Relaxed structures from a DFT study of interstitial O near the interface of Hf0.5Zr0.5O2/SiO2 on Si(001)

They can include metastable forms and reference structures, such as a clean host or a free molecule. Learned potentials proposed many of the starting structures, and made any amorphous part.

A periodic cell (H4Hf17O131Si122Zr16), relaxed in r2SCAN:
290
Lattice="10.8885 0 0 0 10.8885 0 1.0861 -0.355 38.0228" pbc="T T T"
O 2.857 2.744 0.14
O 8.323 8.125 0.198
Si 4.036 3.87 0.287
Si 9.463 9.284 0.265
Si 1.597 1.745 0.416
Si 2.011 7.064 0.391
Si 4.112 9.401 0.418
Si 7.21 6.98 0.5
Si 7.518 1.811 0.57
Si 9.19 3.591 0.601
Si 0.246 8.164 1.545
Si 2.834 0.066 1.611
Si 8.489 0.034 1.718
Si 5.679 2.794 1.65
Si 3.036 5.475 1.727
Si 5.641 8.207 1.742
Si 8.319 5.396 1.798
Si 0.107 2.777 1.852
Si 4.277 1.391 2.975
Si 9.792 6.807 2.999
Si 1.537 9.545 2.997
Si 7.04 9.584 3.048
Si 1.566 4.169 3.072
Si 4.351 6.816 3.13
Si 9.791 1.308 3.194
Si 6.934 4.114 3.157
Si 5.634 0.038 4.383
Si 2.934 2.749 4.376
Si 8.354 2.717 4.44
Si 0.22 5.502 4.442
Si 2.918 8.201 4.384
Si 8.409 8.177 4.37
Si 0.264 -0.04 4.492
Si 5.653 5.478 4.533
Si 1.612 1.382 5.789
Si 6.986 1.374 5.782
Si 4.257 4.092 5.8
Si 9.738 4.102 5.775
Si 7.064 6.846 5.805
Si 1.575 6.858 5.782
Si 9.742 9.51 5.794
Si 4.289 9.553 5.763
Si 8.368 0.008 7.112
Si 0.217 2.738 7.132
Si 5.641 2.74 7.138
Si 2.917 5.483 7.133
Si 5.665 8.199 7.137
Si 2.954 0.026 7.16
Si 8.396 5.459 7.164
Si 0.211 8.171 7.163
Si 4.318 1.387 8.521
Si 9.719 1.372 8.479
Si 1.567 4.126 8.487
Si 7.002 4.091 8.501
Si 4.3 6.817 8.496
Si 9.748 6.819 8.535
Si 1.573 9.537 8.504
Si 7.034 9.555 8.499
Si 11.057 -0.011 9.834
Si 2.958 2.794 9.832
Si 5.701 0.032 9.861
Si 8.349 2.717 9.858
Si 5.653 5.453 9.869
Si 11.101 5.452 9.879
Si 2.954 8.185 9.861
Si 8.37 8.185 9.877
Si 1.563 1.396 11.072
Si 9.688 4.1 11.196
Si 1.584 6.822 11.22
Si 6.998 6.822 11.229
Si 4.366 9.543 11.192
Si 7.024 1.363 11.29
Si 4.319 4.105 11.275
Si 9.702 9.545 11.27
Si 2.983 0.103 12.383
Si 11.06 2.672 12.434
Si 2.96 5.507 12.606
Si 8.351 5.473 12.589
Si 5.688 8.188 12.634
Si 11.107 8.178 12.576
Si 8.322 -0.033 12.704
Si 5.676 2.728 12.668
Si 1.528 4.04 13.731
Si 1.679 9.623 13.705
Si 4.273 1.311 13.945
Si 9.776 1.345 13.923
Si 7.023 4.118 14.031
Si 9.741 6.832 13.958
Si 4.256 6.91 14.032
Si 6.998 9.487 14.175
Si 0.549 0.185 15.117
Si 2.612 2.506 15.09
Si 10.945 5.194 15.094
Si 8.733 2.979 15.217
Si 3.261 8.753 15.186
Si 5.854 5.759 15.298
Si 5.074 10.388 15.251
Si 8.237 7.854 15.492
O 1.558 1.371 15.637
O 9.847 4.099 15.699
O 7.054 6.766 15.755
H 0.842 5.816 16.183
O 3.062 3.34 16.411
O 11.118 10.169 16.453
O 8.195 2.219 16.561
O 2.418 8.573 16.614
H 5.337 -0.073 16.656
O 5.129 5.383 16.707
O 8.861 8.08 17.005
Si 1.221 9.323 17.439
Si 2.635 3.401 17.972
O 6.549 3.616 17.977
O 10.02 5.916 18.041
Si 7.91 2.745 18.067
O 1.114 4.005 18.105
Si 5.354 4.692 18.139
Si 9.757 7.506 18.242
O 11.193 8.249 18.222
O 1.92 10.298 18.504
O 2.735 1.91 18.559
O 9.3 3.459 18.557
O 3.874 4.23 18.647
Si 10.551 4.514 18.686
O 7.477 1.531 19.019
O 5.961 5.69 19.27
Si 2.095 0.72 19.422
O 9.013 7.764 19.692
O 0.646 1.29 19.897
O 6.689 10.067 19.952
Si 7.607 0.508 20.249
O 10.819 4.798 20.252
O 9.21 0.211 20.361
O 3.015 0.303 20.676
Si 6.483 5.309 20.76
Si 10.418 1.057 21.019
O 7.939 4.669 21
Si 9.206 8.062 21.287
Hf 6.013 8.834 21.316
O 5.445 4.304 21.47
O 6.496 6.769 21.483
O 10.419 8.991 21.609
O 7.194 1.096 21.689
O 3.417 2.785 21.684
O 3.204 5.597 21.737
O 9.909 2.434 21.785
Zr 9.786 4.521 21.849
O 4.207 8.104 21.903
Si 3.983 4.205 22.12
O 7.87 8.705 22.093
O 9.341 6.672 22.172
O 1.608 7.675 22.173
O 11.091 0.348 22.33
Si 3.046 7.074 22.393
Hf 3.545 0.911 22.459
O 5.303 10.349 22.562
O 1.242 2.626 22.949
Zr 0.793 9.272 23.118
O 11.29 4.964 23.275
O 2.7 9.964 23.252
Zr 7.563 6.652 23.394
Hf 6.735 0.78 23.596
O 5.104 1.897 23.594
O 2.094 1.741 23.772
O 3.81 4.332 23.811
O 6.453 4.995 23.842
Hf 10.501 1.609 23.902
O 8.849 4.899 24.004
O 8.505 1.964 24.054
O 3.346 7.073 24.079
O 5.849 7.574 24.099
Zr 4.444 9.177 24.197
Hf 1.81 3.946 24.443
O 11.531 7.905 24.714
O 10.741 -0.181 24.776
Zr 10.387 6.161 24.766
O 8.697 7.53 24.846
O 6.318 10.087 24.876
Hf 5.005 5.851 25.001
Zr 7.519 3.605 25.061
O 3.807 0.25 25.162
O 11.113 2.94 25.349
O 6.642 1.631 25.593
O 1.298 5.521 25.636
Zr 4.521 2.175 25.654
O 5.587 3.978 25.958
O 2.742 3.038 26.094
Hf 2.16 7.329 26.108
O 3.726 8.722 26.093
O 6.676 6.271 26.338
O 3.748 5.974 26.552
O 8.65 9.782 26.58
O 9.737 6.033 26.658
Zr 6.849 -0.216 26.802
Hf 10.568 10.456 26.812
Hf 8.278 7.609 26.858
O 1.519 0.761 26.962
O 7.995 3.755 26.962
O 1.292 9.118 26.953
Zr 3.079 10.462 27.011
O 9.971 1.461 27.179
Hf 0.967 2.681 27.33
O 4.736 0.937 27.406
O 6.525 8.816 27.622
Zr 6.49 4.943 27.937
O 1.93 6.901 28.14
O 9.949 7.932 28.119
O 7.299 1.133 28.262
O 10.388 3.938 28.266
Hf 8.879 2.52 28.463
O 4.896 3.719 28.541
O 2.22 3.802 28.48
Zr 3.377 5.485 28.605
O 8 6.194 28.611
Hf 9.938 5.875 28.826
O 5.216 6.444 28.908
O 10.63 10.343 28.93
O 2.792 9.696 28.987
Zr 11.706 8.523 29.073
Zr 5.6 1.909 29.246
O 0.936 1.867 29.437
O 7.29 3.477 29.471
Hf 5.787 8.356 29.471
O 5.419 10.476 29.715
O 3.738 1.506 29.973
O 11.062 6.928 30.207
Hf 2.368 2.963 30.333
O 9.267 1.895 30.354
O 2.956 5.101 30.506
O 7.393 8.205 30.466
Hf 3.633 10.368 30.617
Zr 10.881 0.488 30.67
O 9.531 4.692 30.812
O 4.441 8.482 30.998
O 0.888 9.366 30.995
O 5.825 2.536 31.328
Zr 7.904 3.262 31.489
O 1.972 0.873 31.691
O 1.031 3.698 31.73
Si 10.559 4.522 32.037
Si 7.706 8.418 32.036
O 3.473 3.351 32.209
O 7.069 4.97 32.163
Hf 11.156 7.87 32.243
O 9.167 7.862 32.311
O 9.869 0.118 32.386
O 2.391 7.224 32.357
O 7.452 9.969 32.395
Si 4.832 2.599 32.617
Zr 2.503 5.187 32.585
O 7.781 1.717 32.721
O 11.211 5.823 32.726
O 3.207 9.842 32.786
O 6.501 7.615 32.867
Si 8.39 0.259 33.019
O 4.285 1.104 32.987
Si 2.76 0.483 33.084
O 9.748 3.608 33.147
O 4.73 5.961 33.072
Hf 4.059 7.963 33.053
Si 6.377 5.963 33.2
O 5.448 3.326 33.942
O 11.198 8.733 34.026
O 1.935 0.79 34.402
O 2.426 5.229 34.545
O 8.239 0.077 34.641
O 7.195 5.846 34.606
Si 9.98 3.452 34.806
O 3.411 7.648 34.918
O 11.507 2.894 35.143
O 8.785 2.523 35.337
O 9.26 7.482 35.337
O 3.485 2.562 35.415
O 9.645 4.926 35.369
Si 1.956 1.972 35.525
Si 5.112 2.818 35.471
Si 10.752 8.164 35.46
O 6.194 1.59 35.63
Si 8.494 6.072 35.567
Si 2.441 6.493 35.556
Si 7.806 1.259 35.654
O 11.822 7.015 35.849
O 5.439 3.835 36.705
O 10.799 9.258 36.691
O 1.865 1.288 36.992
O 2.875 5.914 37.011
O 8.167 0.799 37.15
O 7.875 6.005 37.068
H 5.847 9.614 37.227
H 10.762 3.655 37.294
O 4.114 7.91 37.97

A periodic cell (H4Hf17O131Si122Zr16), relaxed in r2SCAN:
290
Lattice="10.8885 0 0 0 10.8885 0 1.0861 -0.355 38.0228" pbc="T T T"
O 2.854 2.735 0.144
O 8.32 8.118 0.201
Si 4.034 3.86 0.29
Si 9.463 9.275 0.266
Si 1.594 1.735 0.418
Si 2.008 7.054 0.385
Si 4.107 9.393 0.42
Si 7.206 6.974 0.502
Si 7.513 1.803 0.574
Si 9.184 3.582 0.606
Si 0.243 8.153 1.545
Si 2.829 0.056 1.615
Si 8.486 0.024 1.719
Si 5.675 2.785 1.656
Si 3.031 5.467 1.726
Si 5.635 8.199 1.745
Si 8.313 5.388 1.801
Si 0.103 2.768 1.854
Si 4.272 1.382 2.978
Si 9.787 6.799 3.001
Si 1.531 9.536 3.001
Si 7.035 9.577 3.049
Si 1.561 4.161 3.073
Si 4.345 6.809 3.132
Si 9.785 1.3 3.197
Si 6.928 4.107 3.161
Si 5.628 0.03 4.386
Si 2.928 2.742 4.379
Si 8.348 2.709 4.444
Si 0.214 5.493 4.443
Si 2.912 8.193 4.388
Si 8.404 8.17 4.371
Si 5.646 5.471 4.537
Si 0.257 10.84 4.496
Si 1.605 1.376 5.792
Si 6.979 1.367 5.785
Si 4.25 4.085 5.804
Si 9.732 4.095 5.778
Si 1.567 6.849 5.785
Si 7.057 6.84 5.808
Si 4.283 9.546 5.766
Si 9.733 9.501 5.798
Si 8.359 0 7.116
Si 0.211 2.73 7.135
Si 5.632 2.732 7.142
Si 2.907 5.474 7.138
Si 5.659 8.193 7.141
Si 2.948 0.02 7.164
Si 8.39 5.452 7.167
Si 11.091 8.162 7.167
Si 4.308 1.382 8.53
Si 9.712 1.363 8.48
Si 1.558 4.117 8.495
Si 6.994 4.085 8.501
Si 4.29 6.812 8.496
Si 9.741 6.81 8.542
Si 1.565 9.532 8.504
Si 7.023 9.55 8.507
Si 11.05 -0.019 9.837
Si 2.945 2.784 9.844
Si 5.689 0.027 9.873
Si 8.341 2.708 9.856
Si 5.641 5.446 9.866
Si 11.093 5.442 9.89
Si 2.943 8.182 9.861
Si 8.363 8.181 9.881
Si 1.549 1.384 11.088
Si 9.678 4.082 11.202
Si 1.577 6.821 11.223
Si 6.984 6.819 11.223
Si 4.344 9.54 11.201
Si 7.02 1.36 11.294
Si 4.309 4.105 11.278
Si 9.698 9.54 11.276
Si 2.959 0.089 12.411
Si 11.043 2.652 12.455
Si 2.954 5.512 12.611
Si 8.334 5.464 12.574
Si 5.672 8.183 12.628
Si 11.1 8.172 12.586
Si 8.321 -0.036 12.708
Si 5.669 2.729 12.665
Si 1.516 4.043 13.723
Si 1.66 9.605 13.751
Si 4.271 1.314 13.945
Si 9.72 6.814 13.941
Si 9.764 1.324 13.962
Si 7.009 4.126 14.026
Si 4.251 6.916 14.043
Si 6.986 9.482 14.156
Si 2.61 2.517 15.077
Si 10.924 5.183 15.087
Si 0.55 0.175 15.178
Si 8.702 2.978 15.218
Si 3.274 8.762 15.217
Si 5.082 10.397 15.25
Si 5.843 5.763 15.311
Si 8.22 7.85 15.46
O 1.557 1.386 15.614
O 9.832 4.084 15.7
O 7.045 6.765 15.792
H 0.831 5.814 16.163
O 3.022 3.326 16.424
O 8.1 2.243 16.548
O 11.213 10.24 16.581
H 5.359 -0.066 16.652
O 5.082 5.372 16.698
O 2.484 8.61 16.677
O 8.906 8.142 16.931
Si 1.302 9.343 17.538
Si 2.539 3.385 17.968
O 6.432 3.589 18.014
O 9.98 5.944 17.957
Si 7.815 2.747 18.061
O 1.019 3.993 18.076
Si 5.245 4.68 18.138
Si 9.77 7.54 18.177
O 11.227 8.243 18.23
O 9.193 3.499 18.52
O 2.624 1.909 18.596
O 3.762 4.23 18.645
Si 10.46 4.537 18.629
O 2.03 10.231 18.679
O 7.444 1.506 19.004
O 5.798 5.685 19.285
Si 2.035 0.732 19.521
O 8.988 7.81 19.599
O 11.377 1.151 19.799
O 6.535 10.064 19.951
Si 7.497 0.472 20.233
O 10.682 4.836 20.197
O 9.071 0.037 20.339
Si 6.298 5.267 20.77
O 2.872 0.591 20.893
Si 10.279 0.927 20.942
O 7.726 4.54 20.903
Si 9.16 8.03 21.199
Hf 5.944 8.834 21.352
O 5.269 4.2 21.457
O 6.349 6.706 21.522
O 9.731 2.3 21.626
O 10.357 8.935 21.639
O 7.119 1.106 21.664
Zr 9.55 4.419 21.698
O 3.235 5.762 21.744
O 4.114 8.242 21.933
O 9.229 6.583 21.988
O 7.832 8.636 22.038
O 1.531 7.7 22.247
O 11.015 0.331 22.282
O 2.922 3.113 22.251
Si 3.899 4.378 22.257
Si 3 7.191 22.451
O 5.325 10.335 22.625
Hf 3.22 1.019 22.796
O 11.226 3.708 22.771
O 11.542 5.089 23.164
Zr 0.674 9.27 23.179
Zr 7.616 6.702 23.368
O 2.582 9.971 23.35
Hf 6.633 0.854 23.569
O 4.967 1.96 23.636
Hf 10.492 1.665 23.812
O 1.704 1.714 23.861
O 3.889 4.602 23.916
O 8.972 4.892 23.905
O 6.543 5.051 23.864
O 8.455 2.049 23.992
O 3.351 7.211 24.12
O 5.884 7.64 24.085
Zr 4.441 9.224 24.207
Hf 1.916 3.765 24.273
O 10.614 -0.127 24.746
O 11.472 7.856 24.761
Zr 10.431 6.047 24.889
O 8.748 7.474 24.867
O 6.331 10.155 24.906
Hf 5.072 5.942 25.037
O 3.805 0.304 25.139
Zr 7.581 3.637 25.067
O 11.045 3.123 25.314
O 6.663 1.685 25.592
O 1.416 5.49 25.573
Zr 4.61 2.213 25.787
O 2.77 3.026 25.981
O 5.643 4.037 25.963
Hf 2.181 7.33 26.08
O 3.749 8.767 26.131
O 6.724 6.301 26.38
O 3.809 6.043 26.574
O 8.68 9.765 26.6
O 9.763 5.988 26.721
Zr 6.881 -0.227 26.805
Hf 10.58 10.512 26.786
O 1.508 0.818 26.92
Hf 8.306 7.615 26.888
O 1.284 9.153 26.925
O 8.032 3.768 26.981
Zr 3.061 10.486 26.994
O 9.977 1.517 27.144
Hf 0.941 2.749 27.227
O 4.769 0.89 27.416
O 6.557 8.816 27.638
Zr 6.51 4.937 27.95
O 1.935 6.913 28.123
O 9.956 7.906 28.153
O 7.324 1.143 28.259
O 10.413 3.95 28.304
O 2.259 3.776 28.408
Hf 8.902 2.53 28.482
O 4.925 3.653 28.481
Zr 3.369 5.489 28.572
O 8.008 6.196 28.646
Hf 9.94 5.87 28.894
O 5.222 6.414 28.933
O 10.625 10.355 28.909
O 2.783 9.725 28.971
Zr 11.709 8.535 29.055
Zr 5.632 1.886 29.274
O 0.92 1.879 29.436
O 7.305 3.48 29.488
Hf 5.789 8.34 29.472
O 5.431 10.476 29.732
O 3.745 1.508 29.961
O 11.098 6.934 30.224
Hf 2.362 2.961 30.293
O 9.265 1.899 30.374
O 2.935 5.09 30.468
O 7.39 8.206 30.473
Hf 3.63 10.372 30.609
Zr 10.889 0.493 30.66
O 9.541 4.702 30.833
O 4.432 8.479 30.985
O 0.892 9.374 30.98
O 5.84 2.525 31.337
Zr 7.917 3.258 31.508
O 1.98 0.871 31.683
O 1.044 3.699 31.726
Si 7.716 8.418 32.04
Si 10.577 4.52 32.052
O 3.487 3.357 32.178
O 7.077 4.97 32.167
Hf 11.17 7.874 32.237
O 2.4 7.224 32.347
O 9.178 7.858 32.302
O 9.885 0.121 32.387
O 7.469 9.969 32.4
Si 4.832 2.6 32.616
Zr 2.517 5.185 32.567
O 7.793 1.715 32.74
O 11.225 5.825 32.734
O 3.212 9.843 32.782
O 6.508 7.617 32.871
Si 8.409 0.257 33.026
O 4.283 1.11 32.991
Hf 4.064 7.965 33.047
Si 2.76 0.484 33.079
O 4.736 5.962 33.056
O 9.761 3.604 33.156
Si 6.383 5.964 33.199
O 5.443 3.329 33.942
O 11.203 8.733 34.025
O 1.932 0.789 34.397
O 2.439 5.222 34.529
O 8.256 0.071 34.648
O 7.195 5.846 34.608
Si 9.986 3.449 34.817
O 3.416 7.642 34.909
O 11.512 2.893 35.153
O 8.792 2.519 35.345
O 9.264 7.478 35.336
O 3.488 2.553 35.418
O 9.645 4.923 35.374
Si 1.959 1.964 35.527
Si 5.114 2.812 35.47
Si 2.447 6.483 35.544
Si 10.757 8.157 35.456
O 6.199 1.585 35.62
Si 8.495 6.07 35.569
Si 7.811 1.254 35.655
O 11.827 7.003 35.836
O 5.44 3.824 36.709
O 10.805 9.245 36.693
O 1.866 1.276 36.992
O 2.877 5.906 37.002
O 7.873 6.002 37.068
O 8.16 0.795 37.154
H 5.842 9.608 37.231
H 10.756 3.648 37.299
O 4.109 7.903 37.969

A periodic cell (H4Hf17O131Si122Zr16), relaxed in HSE06:
290
Lattice="10.8885 0 0 0 10.8885 0 1.0861 -0.355 38.0228" pbc="T T T"
O 2.867 2.714 0.162
O 8.331 8.103 0.224
Si 4.04 3.841 0.298
Si 9.471 9.258 0.279
Si 1.605 1.718 0.423
Si 2.016 7.048 0.384
Si 4.116 9.384 0.442
Si 7.212 6.964 0.506
Si 7.515 1.789 0.585
Si 9.184 3.562 0.63
Si 2.835 0.044 1.631
Si 0.251 8.137 1.554
Si 8.488 0.006 1.724
Si 5.679 2.77 1.668
Si 3.033 5.451 1.724
Si 8.313 5.375 1.811
Si 5.643 8.181 1.757
Si 0.111 2.746 1.861
Si 4.278 1.368 2.99
Si 9.793 6.782 3.006
Si 1.537 9.519 3.01
Si 1.568 4.144 3.076
Si 4.349 6.787 3.136
Si 7.042 9.559 3.058
Si 9.791 1.279 3.2
Si 6.932 4.092 3.169
Si 5.636 0.012 4.391
Si 2.934 2.727 4.385
Si 8.356 2.692 4.443
Si 0.22 5.474 4.445
Si 2.92 8.174 4.391
Si 8.412 8.152 4.377
Si 5.649 5.452 4.544
Si 0.262 10.821 4.502
Si 6.988 1.348 5.787
Si 1.612 1.357 5.794
Si 4.257 4.066 5.812
Si 9.74 4.075 5.779
Si 1.575 6.829 5.786
Si 7.065 6.821 5.811
Si 4.292 9.526 5.768
Si 9.741 9.481 5.804
Si 8.367 -0.019 7.118
Si 0.218 2.711 7.136
Si 5.643 2.712 7.144
Si 2.914 5.456 7.14
Si 5.667 8.174 7.142
Si 2.957 0.001 7.163
Si 8.399 5.432 7.166
Si 0.212 8.14 7.168
Si 9.721 1.343 8.48
Si 4.319 1.36 8.528
Si 1.566 4.096 8.496
Si 7.007 4.063 8.501
Si 4.299 6.792 8.495
Si 9.752 6.787 8.541
Si 1.576 9.511 8.502
Si 7.032 9.53 8.507
Si 11.061 -0.04 9.831
Si 2.957 2.764 9.84
Si 5.699 0.007 9.873
Si 8.354 2.688 9.858
Si 5.652 5.424 9.86
Si 11.102 5.419 9.891
Si 2.955 8.162 9.859
Si 8.374 8.158 9.876
Si 1.563 1.361 11.079
Si 9.691 4.059 11.209
Si 1.59 6.799 11.219
Si 6.996 6.793 11.215
Si 4.357 9.517 11.2
Si 7.031 1.341 11.293
Si 4.322 4.082 11.272
Si 9.71 9.518 11.266
Si 2.97 0.068 12.403
Si 11.066 2.629 12.452
Si 8.338 5.44 12.575
Si 2.972 5.491 12.602
Si 11.108 8.149 12.575
Si 5.689 8.157 12.62
Si 8.334 -0.06 12.697
Si 5.68 2.711 12.665
Si 1.542 4.022 13.72
Si 1.673 9.578 13.737
Si 4.281 1.291 13.936
Si 9.784 1.293 13.947
Si 9.726 6.795 13.929
Si 7.014 4.106 14.038
Si 4.274 6.889 14.034
Si 7.002 9.454 14.143
Si 2.628 2.494 15.082
Si 10.936 5.163 15.064
Si 0.57 0.147 15.167
Si 8.724 2.948 15.198
Si 3.291 8.73 15.191
Si 5.094 10.367 15.225
Si 5.855 5.751 15.336
Si 8.238 7.833 15.458
O 1.561 1.369 15.58
O 9.847 4.061 15.663
O 7.063 6.753 15.79
H 0.833 5.792 16.146
O 8.158 2.202 16.538
O 3.032 3.255 16.458
H 5.372 -0.104 16.629
O 2.504 8.564 16.65
O 11.268 10.229 16.583
O 5.091 5.399 16.735
O 8.929 8.137 16.925
Si 1.353 9.32 17.528
O 6.446 3.564 17.916
O 10.011 5.953 17.943
Si 7.833 2.743 18.026
Si 2.534 3.36 17.992
O 1.028 4.002 18.07
Si 5.271 4.647 18.146
Si 9.796 7.542 18.174
O 11.25 8.252 18.231
O 9.183 3.531 18.498
O 3.791 4.178 18.65
Si 10.467 4.545 18.623
O 2.142 10.191 18.647
O 2.516 1.908 18.675
O 7.423 1.534 18.993
O 5.884 5.58 19.321
Si 2.054 0.647 19.556
O 9.014 7.784 19.601
O 11.369 0.835 19.896
O 6.415 10.101 19.926
Si 7.39 0.492 20.211
O 10.707 4.852 20.182
O 8.94 -0.02 20.31
Si 6.33 5.268 20.847
O 2.89 0.584 20.928
Si 10.199 0.722 20.959
O 7.793 4.689 21.163
Si 9.192 8.098 21.187
O 9.631 2.299 21.285
Hf 5.912 8.851 21.344
O 5.256 4.217 21.496
O 6.288 6.749 21.525
O 10.415 9.019 21.517
O 7.046 1.134 21.642
O 3.223 5.8 21.742
Zr 9.731 4.629 21.817
O 4.08 8.285 21.97
O 7.829 8.663 21.979
O 9.331 6.717 22.092
O 2.835 3.184 22.248
O 10.483 2.788 22.339
Si 3.869 4.412 22.266
O 1.501 7.721 22.251
O 10.69 0.328 22.448
Si 2.966 7.218 22.458
O 5.324 10.327 22.633
Hf 3.133 1.075 22.835
O 11.33 4.989 23.211
Zr 11.524 9.277 23.188
Zr 7.577 6.702 23.346
O 2.504 10.017 23.335
Hf 6.57 0.881 23.558
O 4.893 1.986 23.61
O 1.572 1.81 23.806
O 3.828 4.64 23.918
O 6.466 5.083 23.866
O 8.404 2.013 23.998
O 8.856 4.951 23.962
Hf 10.421 1.56 24.137
O 3.322 7.243 24.123
O 5.86 7.666 24.086
Hf 1.807 3.87 24.214
Zr 4.402 9.24 24.181
O 11.462 7.88 24.748
Zr 10.433 6.083 24.795
O 8.703 7.501 24.828
O 10.68 10.594 24.846
O 6.245 10.195 24.919
Zr 7.51 3.668 25.041
Hf 5.033 5.974 25.04
O 3.715 0.358 25.104
O 11.003 3.164 25.327
O 6.58 1.727 25.555
O 1.384 5.522 25.551
Zr 4.54 2.251 25.755
O 2.704 3.05 25.945
O 5.593 4.065 25.967
Hf 2.147 7.35 26.089
O 3.7 8.816 26.097
O 6.698 6.317 26.378
O 3.774 6.087 26.584
O 8.61 9.792 26.587
O 9.772 6.05 26.679
Zr 6.811 -0.214 26.798
Hf 8.297 7.622 26.839
O 1.457 0.818 26.931
O 7.993 3.783 26.942
Hf 10.525 10.441 26.879
O 9.929 1.496 27.047
O 1.281 9.154 26.966
Zr 3.019 10.515 26.979
Hf 0.953 2.766 27.224
O 4.713 0.931 27.384
O 6.515 8.841 27.622
Zr 6.51 4.96 27.938
O 1.917 6.917 28.139
O 9.971 7.979 28.103
O 7.276 1.174 28.218
O 10.389 3.953 28.259
Hf 8.881 2.528 28.426
O 2.263 3.803 28.397
O 4.927 3.699 28.502
Zr 3.373 5.513 28.571
O 8.023 6.212 28.61
Hf 9.955 5.901 28.814
O 5.221 6.434 28.923
O 2.776 9.755 28.963
O 10.618 10.375 28.955
Zr 0.83 8.545 29.072
Zr 5.616 1.921 29.255
O 0.921 1.908 29.431
O 7.314 3.492 29.458
Hf 5.79 8.364 29.462
O 5.421 10.501 29.699
O 3.75 1.538 29.956
O 11.062 6.964 30.196
O 9.258 1.897 30.318
Hf 2.367 2.991 30.284
O 2.917 5.115 30.455
O 7.395 8.244 30.458
Hf 3.635 10.4 30.594
Zr 10.894 0.528 30.667
O 9.559 4.681 30.83
O 4.437 8.512 30.974
O 0.895 9.387 30.981
O 5.854 2.543 31.318
Zr 7.931 3.277 31.468
O 1.984 0.884 31.676
O 1.068 3.712 31.734
Si 10.593 4.523 32.048
Si 7.729 8.447 32.022
O 3.513 3.399 32.152
O 7.094 4.97 32.168
Hf 11.172 7.888 32.233
O 2.416 7.238 32.339
O 9.186 7.89 32.287
O 9.893 0.158 32.375
O 7.484 9.995 32.39
Si 4.845 2.626 32.597
Zr 2.527 5.207 32.554
O 7.819 1.747 32.705
O 11.245 5.839 32.702
O 3.233 9.868 32.772
O 6.531 7.633 32.85
Si 8.417 0.289 33.01
O 4.283 1.141 32.965
O 4.762 5.991 33.044
Hf 4.077 7.983 33.036
Si 2.77 0.503 33.069
O 9.8 3.617 33.169
Si 6.407 5.983 33.187
O 5.441 3.334 33.939
O 11.2 8.735 34.027
O 1.946 0.806 34.387
O 2.459 5.252 34.507
O 8.262 0.1 34.629
O 7.215 5.87 34.597
Si 10.009 3.456 34.825
O 3.439 7.661 34.899
O 11.531 2.898 35.178
O 8.817 2.523 35.346
O 9.284 7.476 35.347
O 3.501 2.55 35.425
O 9.652 4.924 35.386
Si 1.974 1.962 35.534
Si 5.124 2.812 35.466
Si 2.473 6.503 35.532
Si 10.772 8.159 35.461
O 6.219 1.597 35.609
Si 8.507 6.075 35.572
Si 7.828 1.269 35.652
O 11.854 7.018 35.827
O 5.445 3.806 36.719
O 10.814 9.232 36.708
O 1.891 1.261 36.992
O 2.898 5.923 36.989
O 7.88 6.008 37.067
O 8.168 0.809 37.151
H 10.742 3.623 37.318
H 5.851 9.601 37.255
O 4.115 7.902 37.994
